Computed values

LAK on r2SCAN geometries predicts that an O atom (bonded to 2 In and 2 Ga; 3.68 Å from the defect) at an O vacancy (charge 0; the missing O was bonded to 4 In; nearest metals In at 1.7 Å, In at 2.2 Å, In at 2.4 Å, In at 2.8 Å and In at 3.3 Å) in amorphous indium-gallium oxide (3:1 In:Ga) (remark: such values missed their lab check; a learned potential made the glass; it may ionize in a larger cell) has a ¹⁷O quadrupolar coupling constant C_Q of -2.36 MHz.

r2SCAN with semicore states predicts that an O atom (bonded to 3 Ga at 1.86 to 1.98 Å) in amorphous gallium-zinc oxide (5:1 Ga:Zn) (sample 4, generated by quenching, no defect introduced) (remark: such values missed their lab check; a learned potential made the glass) has a ¹⁷O quadrupolar coupling constant C_Q of 6.12 MHz.

HSE06 on r2SCAN geometries predicts that an O atom (bonded to 3 Ga; 3.28 Å from the defect) at interstitial H (charge -1; as a hydroxyl; nearest metals Ga at 2.3 Å, Ga at 2.5 Å, In at 2.6 Å, Ga at 2.6 Å and In at 2.9 Å) in amorphous indium-gallium oxide (1:1 In:Ga) (remark: such values missed their lab check; a learned potential made the glass; metals trap two of the electrons, and in HSE06 such forms are almost never as stable as charge +1; includes a lasting rearrangement of the glass) has a ¹⁷O quadrupolar coupling constant C_Q of 5.46 MHz.

r2SCAN predicts that an O atom (bonded to 4 Zn; 2.72 Å from the defect) at interstitial H (charge -1; as H on metal; nearest metals Zn at 1.7 Å, Zn at 1.8 Å, Zn at 2.7 Å, Zn at 3.0 Å and Zn at 3.3 Å) in amorphous gallium-zinc oxide (1:2 Ga:Zn) (remark: such values missed their lab check; a learned potential made the glass; usually not the lowest form at this charge; includes a lasting rearrangement of the glass) has a ¹⁷O quadrupolar coupling constant C_Q of 2.52 MHz and an EFG tensor asymmetry of 0.63.

r2SCAN with semicore states gives an O atom (bonded to 3 In and 1 Zn at 2.05 to 2.29 Å) in amorphous indium-zinc oxide (1:5 In:Zn) (sample 5, generated by quenching, no defect introduced) (remark: such values missed their lab check; a learned potential made the glass) a ¹⁷O quadrupolar coupling constant C_Q of 2.28 MHz.

LAK on r2SCAN geometries gives an O atom (bonded to 3 In at 2.09 to 2.15 Å) in non-crystalline In–Ga–Zn oxide with [In]:[Ga]:[Zn] = 3:1:1 (sample 5, generated by quenching, no defect introduced) (remark: such values missed their lab check; a learned potential made the glass) a ¹⁷O quadrupolar coupling constant C_Q of 4.46 MHz.

HSE06 on r2SCAN geometries predicts that an O atom (bonded to 1 Ga and 2 Zn; 3.23 Å from the defect) at interstitial H (charge +1; as a hydroxyl; nearest metals Ga at 2.4 Å, Ga at 2.5 Å, Ga at 2.6 Å, Zn at 2.9 Å and Zn at 3.1 Å) in amorphous gallium-zinc oxide (1:1 Ga:Zn) (remark: such values missed their lab check; a learned potential made the glass; includes a lasting rearrangement of the glass) has a ¹⁷O quadrupolar coupling constant C_Q of 5.11 MHz.

HSE06 on r2SCAN geometries gives an O atom (bonded to 4 In; to 3 In without the defect; 3.58 Å from the defect) at an O vacancy (charge +2; the missing O was bonded to 2 In and 1 Zn; nearest metals In at 2.1 Å, Zn at 2.4 Å, In at 3.0 Å, Zn at 3.0 Å and In at 3.2 Å) in amorphous In-Zn oxide (In:Zn = 2:1) (remark: such values missed their lab check; a learned potential made the glass; includes a lasting rearrangement of the glass) a ¹⁷O quadrupolar coupling constant C_Q of -2.30 MHz.

r2SCAN predicts that an O atom (bonded to 1 In and 1 Ga; to 1 In and 2 Ga without the defect; 3.61 Å from the defect) at an O vacancy (charge +2; the missing O was bonded to 1 In and 2 Ga; nearest metals Ga at 2.1 Å, Ga at 2.2 Å, In at 2.9 Å, In at 3.3 Å and Ga at 3.4 Å) in amorphous In-Ga oxide (In:Ga = 1:2) (remark: such values missed their lab check; a learned potential made the glass) has a ¹⁷O quadrupolar coupling constant C_Q of 4.91 MHz and an EFG tensor asymmetry of 0.56.

HSE06 on r2SCAN geometries predicts that an O atom (bonded to 2 Ga and 2 Zn; 2.10 Å from the defect) at interstitial H (charge +1; as a hydroxyl; nearest metals Ga at 2.3 Å, Zn at 2.6 Å, Zn at 2.6 Å, Ga at 3.0 Å and Zn at 3.3 Å) in amorphous Ga-Zn oxide (Ga:Zn = 2:1) (remark: such values missed their lab check; a learned potential made the glass; the sign means little, as η is near 1) has a ¹⁷O quadrupolar coupling constant C_Q of -3.52 MHz.

r2SCAN with semicore states predicts that an O atom (bonded to 2 In and 2 Ga at 1.88 to 2.29 Å) in amorphous In-Ga-Zn oxide (In:Ga:Zn = 3:2:1) (defect-free, quenched sample 7) (remark: such values missed their lab check; a learned potential made the glass) has a ¹⁷O quadrupolar coupling constant C_Q of 3.29 MHz.

HSE06 on r2SCAN geometries predicts that an O atom (of a hydroxyl; neighbours In at 2.16 Å (which has 6 O), In at 2.32 Å (6 O), In at 2.48 Å (6 O); H at 0.983 Å; 0.98 Å from the defect) at interstitial H (charge -1; as a hydroxyl; nearest metals In at 2.5 Å, In at 2.5 Å, Zn at 2.5 Å, In at 2.8 Å and In at 3.0 Å) in non-crystalline In–Ga–Zn oxide with [In]:[Ga]:[Zn] = 4:1:1 (remark: such values missed their lab check; a learned potential made the glass; metals trap two of the electrons, and in HSE06 such forms are almost never as stable as charge +1; includes a lasting rearrangement of the glass) has a ¹⁷O quadrupolar coupling constant C_Q of -5.49 MHz and an EFG tensor asymmetry of 0.62.

HSE06 on r2SCAN geometries predicts that an O atom (bonded to 1 In and 2 Ga; 3.02 Å from the defect) at an O vacancy holding one H (charge -1; as H on metal; the missing O was bonded to 1 In and 2 Ga; nearest metals Ga at 1.4 Å, Ga at 1.6 Å, In at 2.4 Å, Ga at 2.9 Å and Ga at 3.4 Å) in amorphous indium-gallium oxide (1:5 In:Ga) (remark: such values missed their lab check; a learned potential made the glass; metals trap two of the electrons, and in HSE06 such forms are almost never as stable as charge +1) has a ¹⁷O quadrupolar coupling constant C_Q of 4.56 MHz.

HSE06 on r2SCAN geometries gives an O atom (bonded to 1 In, 1 Ga and 2 Zn; 3.78 Å from the defect) at an O vacancy (charge +2; the missing O was bonded to 1 In and 1 Ga; nearest metals In at 2.3 Å, Zn at 2.9 Å, Ga at 3.1 Å, In at 3.2 Å and In at 3.3 Å) in a-InGaZnO4 (cooling rate 3 K/ps) (remark: such values missed their lab check; a learned potential made the glass; includes a lasting rearrangement of the glass) a ¹⁷O quadrupolar coupling constant C_Q of 1.98 MHz.

r2SCAN gives an O atom (bonded to 2 In, 1 Ga and 1 Zn; 3.28 Å from the defect) at interstitial H (charge +1; as a hydroxyl; nearest metals In at 2.6 Å, In at 2.7 Å, In at 2.8 Å, In at 2.9 Å and Ga at 3.1 Å) in non-crystalline In–Ga–Zn oxide with [In]:[Ga]:[Zn] = 4:2:3 (remark: such values missed their lab check; a learned potential made the glass) a ¹⁷O quadrupolar coupling constant C_Q of 1.33 MHz and an EFG tensor asymmetry of 0.29.

LAK on r2SCAN geometries gives an O atom (bonded to 2 In and 1 Ga; to 3 In and 1 Ga without the defect; 2.52 Å from the defect) at interstitial H (charge -1; as a hydroxyl; nearest metals In at 2.4 Å, In at 2.5 Å, In at 2.5 Å, In at 2.6 Å and Ga at 3.0 Å) in amorphous indium-gallium oxide (2:1 In:Ga) (remark: such values missed their lab check; a learned potential made the glass; metals trap two of the electrons, and in HSE06 such forms are almost never as stable as charge +1; includes a lasting rearrangement of the glass; the sign means little, as η is near 1) a ¹⁷O quadrupolar coupling constant C_Q of -4.07 MHz.

HSE06 on r2SCAN geometries gives an O atom (bonded to 2 In and 1 Zn; 2.70 Å from the defect) at two interstitial H from a split H2 (charge 0; as one H on metal and a hydroxyl; the metals nearest to either H are In at 1.8 Å, Zn at 2.3 Å, Zn at 2.4 Å, In at 2.8 Å and In at 2.8 Å) in amorphous indium-zinc oxide (5:1 In:Zn) (remark: such values missed their lab check; a learned potential made the glass) a ¹⁷O quadrupolar coupling constant C_Q of 5.78 MHz.

r2SCAN gives an O atom (bonded to 3 In and 1 Ga; 2.53 Å from the defect) at an O vacancy with one H 5.5 Å away (charge +1; as H on metal; the missing O was bonded to 1 In and 2 Ga; the metals nearest to the vacant site are Ga at 1.8 Å, Ga at 2.1 Å, In at 2.3 Å, Ga at 2.8 Å and Ga at 3.3 Å) in amorphous In-Ga-Zn oxide (In:Ga:Zn = 2:3:1) (remark: such values missed their lab check; a learned potential made the glass) a ¹⁷O quadrupolar coupling constant C_Q of 2.74 MHz and an EFG tensor asymmetry of 0.41.

LAK on r2SCAN geometries predicts that an O atom (bonded to 1 In, 2 Ga and 1 Zn; 3.02 Å from the defect) at interstitial H (charge -1; as a hydroxyl; nearest metals Ga at 2.3 Å, Ga at 2.5 Å, Ga at 2.5 Å, Ga at 2.6 Å and Ga at 2.7 Å) in amorphous In-Ga-Zn oxide (In:Ga:Zn = 1:4:1) (remark: such values missed their lab check; a learned potential made the glass; it may ionize in a larger cell; metals trap two of the electrons, and in HSE06 such forms are almost never as stable as charge +1) has a ¹⁷O quadrupolar coupling constant C_Q of 1.53 MHz.

r2SCAN gives an O atom (bonded to 1 In and 3 Zn; 2.54 Å from the defect) at interstitial H (charge -1; as H on metal; nearest metals Zn at 1.7 Å, Zn at 1.8 Å, Zn at 1.9 Å, Zn at 2.4 Å and Ga at 3.1 Å) in non-crystalline In–Ga–Zn oxide with [In]:[Ga]:[Zn] = 1:3:6 (remark: such values missed their lab check; a learned potential made the glass; usually not the lowest form at this charge; includes a lasting rearrangement of the glass) a ¹⁷O quadrupolar coupling constant C_Q of 2.08 MHz and an EFG tensor asymmetry of 0.17.

r2SCAN predicts that an O atom (bonded to 3 Ga; 3.78 Å from the defect) at an O vacancy with one H 2.9 Å away (charge -1; as H on metal; the missing O was bonded to 3 Ga; the metals nearest to the vacant site are Ga at 1.3 Å, Ga at 1.6 Å, Ga at 2.6 Å, Ga at 3.5 Å and Ga at 3.5 Å) in Ga2O3 with an amorphous structure (remark: such values missed their lab check; a learned potential made the glass; metals trap two of the electrons) has a ¹⁷O quadrupolar coupling constant C_Q of 4.97 MHz and an EFG tensor asymmetry of 0.52.

LAK on r2SCAN geometries gives an O atom (bonded to 1 In, 1 Ga and 1 Zn; 3.58 Å from the defect) at interstitial H (charge -1; as a hydroxyl; nearest metals Zn at 2.3 Å, Ga at 2.6 Å, In at 2.7 Å, In at 2.7 Å and In at 2.8 Å) in non-crystalline In–Ga–Zn oxide with [In]:[Ga]:[Zn] = 1:2:1 (remark: such values missed their lab check; a learned potential made the glass; metals trap two of the electrons, and in HSE06 such forms are almost never as stable as charge +1; includes a lasting rearrangement of the glass) a ¹⁷O quadrupolar coupling constant C_Q of 2.49 MHz.

LAK on r2SCAN geometries gives an O atom (bonded to 1 In, 1 Ga and 1 Zn; 3.34 Å from the defect) at an O vacancy (charge +2; the missing O was bonded to 2 In and 2 Zn; nearest metals In at 2.4 Å, In at 2.4 Å, Zn at 2.6 Å, Zn at 3.4 Å and Zn at 3.5 Å) in non-crystalline In–Ga–Zn oxide with [In]:[Ga]:[Zn] = 2:1:3 (remark: such values missed their lab check; a learned potential made the glass) a ¹⁷O quadrupolar coupling constant C_Q of 2.96 MHz.

LAK on r2SCAN geometries predicts that an O atom (bonded to 2 In and 2 Zn; 3.95 Å from the defect) at interstitial H (charge -1; as H on metal; nearest metals Zn at 1.8 Å, In at 1.9 Å, In at 2.3 Å, Zn at 2.8 Å and Zn at 3.2 Å) in amorphous In-Zn oxide (In:Zn = 1:2) (remark: such values missed their lab check; a learned potential made the glass; usually not the lowest form at this charge; includes a lasting rearrangement of the glass; the sign means little, as η is near 1) has a ¹⁷O quadrupolar coupling constant C_Q of 1.87 MHz.